First-principles data

Task: estimate the HSE result for the oxygen–silicon complex (O$_{P}$–Si$_{In}$) in zinc-blende indium(III) phosphide (charge +1, spin 1/2, about Cs symmetry, nucleus: In with 4 P at 2.55 to 2.58 Å, 4.17 Å from the atom with the most spin, mean of 2 alike) (remark: this charge is never the stable one; the isotropic part lacks core polarization).
Answer: principal ¹¹⁵In hyperfine value (smallest in size) 51.4 MHz, principal ¹¹⁵In hyperfine value (middle in size) 52.4 MHz and principal ¹¹⁵In hyperfine value (largest in size) 62.7 MHz

Task: estimate the HSE result for the indium–tantalum complex (In$_{Hf}$–Ta$_{Hf}$) in monoclinic hafnia (space group P2$_1$/c, #14) (charge -1, spin 1/2, about C1 symmetry, nucleus: In with 7 O at 2.11 to 2.41 Å, part of the defect, 3.27 Å from the atom with the most spin) (remark: the isotropic part lacks core polarization).
Answer: principal ¹¹⁵In hyperfine value (smallest in size) 187 MHz, principal ¹¹⁵In hyperfine value (middle in size) 188 MHz and principal ¹¹⁵In hyperfine value (largest in size) 191 MHz

Task: estimate the HSE result for Zr on In's site next to interstitial O in bixbyite In2O3 (space group Ia-3) (charge 0, spin 1/2, on the In site with 6 O at a mean 2.19 Å, about C1 symmetry, nucleus: In with 6 O at 2.12 to 2.27 Å, 2.59 Å from the atom with the most spin) (remark: this charge is never the stable one; the isotropic part lacks core polarization).
Answer: principal ¹¹⁵In hyperfine value (smallest in size) -77.0 MHz, principal ¹¹⁵In hyperfine value (middle in size) -84.6 MHz and principal ¹¹⁵In hyperfine value (largest in size) -85.2 MHz

Task: estimate the HSE result for In on Si's site next to Se on Si's site in diamond cubic Si (space group Fd-3m) (charge 0, spin 1/2, about C3v symmetry, nucleus: In with 3 Si at 2.51 Å and 1 Se at 2.74 Å, part of the defect, 4.12 Å from the atom with the most spin) (remark: probably depends on the cell's size; the isotropic part lacks core polarization).
Answer: principal ¹¹⁵In hyperfine value (smallest in size) 9.50 MHz, principal ¹¹⁵In hyperfine value (middle in size) 9.50 MHz and principal ¹¹⁵In hyperfine value (largest in size) 28.1 MHz